Computed values

formula & symmetry & system & method & remark & result \\
\hline
Ru2IrCo4 & R3m & (11-20) surface, 6.5 Å film & vdW-DF-C09 & - & mean density of states in a window of roughly ±0.2 eV centred on E$_{F}$ 1.379 states/eV per atom; spin polarisation of the electronic states near the Fermi level -19.35 %; largest local magnetic moment (spin contribution) 1.726 Bohr magnetons \\
cubic Mg$_{3}$Ga & Pm-3m, no. 221 & - & HSE06 & - & mean density of states in a window of roughly ±0.2 eV centred on E$_{F}$ 0.340 states/eV per atom; avg. Fermi velocity v$_{F}$ 11.38 10⁵ m/s \\
ScRh4 & I4/m & (110) surface, 4.3 Å film & PBEsol & - & mean density of states in a window of roughly ±0.2 eV centred on E$_{F}$ 1.573 states/eV per atom \\
tetragonal Ta$_{2}$NbWC$_{4}$ & P4mm, no. 99 & (110) surface, film thickness 6.6 Å & r2SCAN & - & mean density of states in a window of roughly ±0.2 eV centred on E$_{F}$ 0.384 states/eV per atom \\
orthorhombic BaCuGa$_{2}$ & Cmcm, no. 63 & (001) surface, film thickness 10.6 Å & PBEsol & doubtful & mean density of states in a window of roughly ±0.2 eV centred on E$_{F}$ 0.591 states/eV per atom \\
tetragonal LaPdMnGe$_{2}$ & I-4m2, no. 119 & - & PBEsol & - & mean density of states in a window of roughly ±0.2 eV centred on E$_{F}$ 0.511 states/eV per atom; spin polarisation of the electronic states near the Fermi level -1.66 %; Voigt–Reuss–Hill shear modulus 51.47 GPa; modulus of elasticity (Hill average) 133.1 GPa; elastic constant C$_{11}$ 176.4 GPa; elastic constant C$_{12}$ 59.27 GPa \\
tetragonal Ti$_{5}$Zn$_{4}$Al & P4/mmm, no. 123 & - & HSE06 & - & mean density of states in a window of roughly ±0.2 eV centred on E$_{F}$ 0.352 states/eV per atom; spin polarisation of the electronic states near the Fermi level 16.42 %; largest local magnetic moment (spin contribution) 0.883 Bohr magnetons \\
tetragonal BaMg$_{2}$Si$_{2}$ & I4/mmm, no. 139 & - & r2SCAN & - & mean density of states in a window of roughly ±0.2 eV centred on E$_{F}$ 0.170 states/eV per atom \\